{"formula": "ordered MgSiP0.5Sb1.5", "sg": "C2", "xc": "DFT-PBEsol", "formation enthalpy [eV per atom]": -0.10}
{"formula": "LaAsO3", "sg": "R3m", "xc": "RPA@r²SCAN", "formation enthalpy [eV per atom]": -2.51}
{"formula": "Ca3In2Sn", "sg": "Cmmm", "xc": "r²SCAN+rVV10", "formation enthalpy [eV per atom]": -0.63}
{"formula": "kesterite Cu2CdGeS4", "xc": "hybrid DFT (HSE06)", "formation enthalpy [eV per atom]": -0.53}
{"formula": "ordered PbCdS1.5Te0.5", "sg": "R3m", "xc": "vdW-DF3-opt2", "formation enthalpy [eV per atom]": -0.46}
{"formula": "ordered In0.75Ga0.25Te0.25S0.75", "sg": "Pm", "xc": "r²SCAN+D3(BJ)", "formation enthalpy [eV per atom]": -0.63}
{"formula": "BiScS3", "sg": "P2_1/m", "xc": "DFT (r2SCAN)", "formation enthalpy [eV per atom]": -1.32}
{"formula": "HgAl2PbBr4", "sg": "C2/m", "xc": "r²SCAN+SOC", "formation enthalpy [eV per atom]": -0.61}